- cubic Zn3Ta3N (Fd-3m): DFT-r2SCAN cell volume per atom 13.8 Å³ per atom
- Cs5V2Se6 (P1): DFT-r2SCAN (remark: the magnetic order is undecided) net spin moment 0.00 μ_B/atom
- tenorite (copper(II) oxide), temperature: 300, grain: 50: r2SCAN+U r2SCAN+U BTE 4ph share of heat-carrying phonon scattering at T = 300 K 7.9 %, phonon mean free path at 50% cumulative lattice thermal conductivity at 300 K (BTE, r2SCAN+U) 79.4 nm, proportion of r2SCAN+U κ_lat remaining with grain-boundary scattering in 50 nm grains at 300 K 44 %
- tetragonal zirconium orthogermanate (I41/amd): r2SCAN, Reuss's bound at 300 K r2SCAN-calculated K_Reuss at 300 K 204.1 GPa [experiment: ZrGeO4 (I41/a): bulk modulus 238 GPa]
- monoclinic Sn2In6Cd2AsP9 (C2): r2SCAN+rVV10 energy above the convex hull of competing phases 6 meV/atom
- tetragonal Al2Pd2Sr (I4/mmm): DFT-r2SCAN average interband ε2 from 800 to 2500 nm 31.9, average C_abs/V of a small sphere in water (λ = 700–1350 nm) 3.7 μm² per μm³, average C_abs/V of a small sphere in water (λ = 400–700 nm) 43.8 μm² per μm³
- monoclinic Ir2Tb2Ge (C2/c): DFT-r2SCAN crystal density 12.81 g cm⁻³, energy above the convex hull of competing phases 3 meV/atom, D(EF) 0.61 per eV per atom
- tetragonal WNbTi2C4 (I-4m2): DFT-r2SCAN crystal density 8.38 g cm⁻³, energy above the convex hull of competing phases 49 meV/atom, cohesion energy 7.46 eV atom⁻¹, D(EF) 0.29 per eV per atom